Simulation summary

Q: What does BLYP give for a neutral Ag-on-Li antisite (next to 4 Ag and 4 Li) in Li2AgIn (F-43m) (32-atom cell, from the pure elements) (remark: doubtful: it includes the strain energy of another functional's geometry)?
A: The energy of formation is 0.67 eV.

Task: estimate the DFT (r2SCAN) result for the (11-20) surface of SrCuP (P63/mmc) (4.1 Å film).
Answer: E_vac − E_VBM 3.40 eV

Task: estimate the DFT-PBEsol result for the (110) surface of zinc-blende CdSe (F-43m) (4.3 Å film).
Answer: mean distance to the closest neighbouring atom 2.564 Å, geometric slab thickness excluding atomic radii 2.607 Å and shortest interatomic distance 2.564 Å

Q: What does DFT (r2SCAN) give for a nanosheet of Ga2SSe (remark: doubtful)?
A: The conduction band minimum below the vacuum level is 3.71 eV.

Q: What does DFT-PBEsol give for wurtzite-stannite CdLi2GeS4?
A: The ε(0) is 7.9.

Task: estimate the DFT-PBEsol result for the neutral O vacancy (V_O) (4-fold site) in FeBiLaScO6 (R3, #146) (supercell of 30 atoms) (remark: not the ground state).
Answer: mean outward relaxation of the nearest neighbours around the defect 0.037 Å and maximum atomic displacement in the host lattice 1.310 Å

Q: What does DFT-PBE give for GeZrO4 (010) (Cmmm, #65) (film thickness 6.7 Å)?
A: The conduction band minimum below the vacuum level is 5.76 eV.

Task: estimate the PET-OMat-S+D3(BJ) (machine-learned potential) result for a neutral Ta vacancy in ferroelectric LiTaO3 (R3c) (40-atom cell, from the pure elements).
Answer: energy of formation 18.15 eV

Q: What does PBE+D3(BJ) give for a nanosheet of ReMo2NbS8 (Pm, #6) (2-layer slab) (remark: doubtful)?
A: The conduction band minimum below the vacuum level is 4.45 eV.

Task: estimate the HSE06@PBE result for GeSiO4 (010) (P21/c, #14) (film thickness 8.6 Å).
Answer: conduction band minimum below the vacuum level 4.95 eV

Q: What does DFT (r2SCAN) give for a neutral Al-on-Rh antisite defect (Al_Rh) in AlRh3 (P63/mmc, #194) (24-atom simulation cell, Rh-rich chemical potentials)?
A: The energy of formation is 0.73 eV.

Task: estimate the vdW-DF-cx result for Ga2In2PSb3 (Amm2, #38).
Answer: average volume per atom 30.2 Å³/atom

Task: estimate the PET-OMat-S (machine-learned potential) result for Si4Ge3C (P-43m, #215).
Answer: average volume per atom 18.4 Å³/atom

Q: What does DFT (LDA) give for Ta2ZrC3 (P-3m1, #164) (remark: doubtful: it includes the strain energy of another functional's geometry)?
A: The heat of formation is -0.78 eV/atom.

Task: estimate the rev-vdW-DF2 result for a neutral S-on-Pt antisite defect (S_Pt) (next to 3 S and 3 Se) in Pt2S2SeTe (P3m1, #156) (supercell of 24 atoms).
Answer: D(E) averaged from about 0.4 eV below to about 0.4 eV above E_F 0.273 states/eV per atom

Q: What does DFT (LDA) give for hexagonal FeGe (10-10) (film thickness 14.3 Å)?
A: The work function Φ is 4.48 eV.

Q: What does DFT-PBEsol give for a neutral interstitial F atom (F_i) in Al2GaInN4 (P-42m, #111) (32-atom cell, chemical potentials of the pure elements) (remark: doubtful: it includes the strain energy of another functional's geometry)?
A: The energy of formation is 0.23 eV.

Task: estimate the TPSS result for a nanosheet of HSnPO3 (Cc, #9) (thickness 1 layer).
Answer: conduction band minimum below the vacuum level 1.87 eV

Task: estimate the r²SCAN+D3(BJ) result for TiP-type HfP.
Answer: average volume per atom 17.7 Å³/atom

Task: estimate the DFT (r2SCAN) result for Al2Se3 (010) (Cc, #9) (film thickness 13.4 Å).
Answer: conduction band minimum below the vacuum level 3.90 eV

Task: estimate the DFT-PBE result for an As-on-Ge substitution (As_Ge) (next to 4 Si) in SnSi2Ge3 (P3m1, #156) (substituted fraction x = 1/12).
Answer: substitution energy E_sub 0.43 eV

Q: What does DFT-PBE give for the (11-20) surface of Cd2Zn3S4Se (R3m) (8.0 Å film)?
A: The E_vac − E_VBM is 6.07 eV.

Task: estimate the optB86b-vdW result for HgCdTe2 (11-20) (P3m1, #156) (film thickness 6.9 Å) (remark: doubtful: it includes the strain energy of another functional's geometry).
Answer: specific surface energy 0.28 J/m^2

Task: estimate the DFT-PBE result for the (100) surface of AgCuIn4 (I422) (10.3 Å film).
Answer: mean distance to the closest neighbouring atom 2.774 Å, geometric slab thickness excluding atomic radii 8.812 Å and shortest interatomic distance 2.731 Å

Task: estimate the DFT-PBE result for MnP-type PdGe.
Answer: D(E) averaged from about 0.2 eV below to about 0.2 eV above E_F 0.258 states/eV per atom

Q: What does DFT-PBE give for Sn3Si5 (P3m1, #156) (remark: doubtful)?
A: The D(E) averaged from about 0.4 eV below to about 0.4 eV above E_F is 0.168 states/eV per atom.

Q: What does DFT-PBE give for Sn2SeTe (11-20) (R-3m, #166) (film thickness 4.3 Å)?
A: The conduction band minimum below the vacuum level is 3.67 eV.

Task: estimate the DFT (LDA) result for WSnS4 (Imma) (remark: doubtful: it includes the strain energy of another functional's geometry).
Answer: heat of formation -0.54 eV/atom

Q: What does DFT-PBE give for Zr6Hf2C3N5 (C2, #5)?
A: The average volume per atom is 12.4 Å³/atom.

Task: estimate the hybrid DFT (HSE06) result for a nanosheet of CuLiBr2 (P-4m2, #115) (4-layer slab).
Answer: E_vac − E_VBM 6.68 eV

Q: What does DFT-PBE give for V substituting for Ti in Ba2TiSnO6 (Pmm2) (1 in 4)?
A: The total spin moment per cell is 1 Bohr magnetons and the largest local magnetic moment (spin contribution) is 0.666 Bohr magnetons.

Q: What does DFT-PBEsol give for Pt2Mo-type Ni2V (010) (Immm, #71) (film thickness 3.5 Å)?
A: The specific surface energy is 3.22 J/m^2.